Formula, Symmetry, Case, Functional, Remark, Surface energy [J/m2]
In3Ga2P3As2, Cm, "(0 1 0) slab, film thickness 6.2 Å", r2SCAN, doubtful: it includes the strain energy of another functional's geometry, 0.72
CsLiTeO4, I-4, "(100) surface, 12.1 Å film", PBE, -, 0.21
C40 NbSi2, P6222, "(0001) slab, film thickness 6.6 Å", PBEsol, -, 2.51
AgPdMn2As2, P-4m2, "(001) surface, 19.5 Å film", PBEsol, not the ground state, 0.74